wurtzite-derived BeSiN₂, XPS N 1s signal | DFT-HSE06 | binding energy relative to the valence band maximum: 394.27 eV
CuAu-ordered InGaP2 (space group P-4m2), Ga 2p3/2 core level | DFT-HSE06 | binding energy relative to the valence band maximum: 1113.63 eV
rock-salt YN (space group Fm-3m), Y 3d5/2 core level | DFT-HSE06 | binding energy relative to the valence band maximum: 153.59 eV
Mg₃Ge₆Sb₈ (space group P4₃32), XPS Mg 2p signal, reference: magnesium, in space group 194 | DFT-r2SCAN | binding energy relative to the valence band maximum: 49.63 eV | chemical shift of the core level: 0.13 eV | initial-state contribution to the binding energy shift: -0.40 eV | BE shift due to core-hole screening: 0.53 eV
beta-V2O5 (space group P21/m), O 1s core level, reference: IrO2, in space group 136 | DFT-r2SCAN | binding energy relative to the valence band maximum: 527.82 eV | chemical shift of the core level: -2.18 eV | initial-state contribution to the binding energy shift: -2.96 eV | BE shift due to core-hole screening: 0.78 eV
Cu₂CdSnTe₄ (space group I4̄2m), XPS Cu 2p3/2 signal | DFT-HSE06 | binding energy relative to the valence band maximum: 930.04 eV
ordered In₀.₇₅Al₀.₂₅N (space group Cm), XPS N 1s signal | DFT-HSE06 | binding energy relative to the valence band maximum: 394.38 eV
calciotantite (CaTa₄O₁₁), XPS O 1s signal | DFT-HSE06 | binding energy relative to the valence band maximum: 526.48 eV
Sr₄Hf₃O₁₀ (space group I4/mmm), XPS O 1s signal, reference: IrO2, in space group 136 | DFT-r2SCAN | binding energy relative to the valence band maximum: 527.84 eV | chemical shift of the core level: -2.16 eV | initial-state contribution to the binding energy shift: -3.81 eV | BE shift due to core-hole screening: 1.64 eV
hexagonal CrSi₂, XPS Si 2p signal, reference: silicon, in space group 227 | DFT-r2SCAN | binding energy relative to the valence band maximum: 99.60 eV | chemical shift of the core level: 0.81 eV | initial-state contribution to the binding energy shift: 0.93 eV | BE shift due to core-hole screening: -0.11 eV
kesterite Cu₂ZnSnSe₄, XPS Zn 2p signal, reference: zinc, in space group 194 | DFT-r2SCAN | binding energy relative to the valence band maximum: 1021.80 eV | chemical shift of the core level: 0.00 eV | initial-state contribution to the binding energy shift: -0.72 eV | BE shift due to core-hole screening: 0.73 eV
ordered Mg₀.₁₂₅Zn₀.₈₇₅O (space group Cm), XPS Zn 2p signal, reference: zinc, in space group 194 | DFT-r2SCAN | binding energy relative to the valence band maximum: 1019.85 eV | chemical shift of the core level: -1.95 eV | initial-state contribution to the binding energy shift: -4.04 eV | BE shift due to core-hole screening: 2.09 eV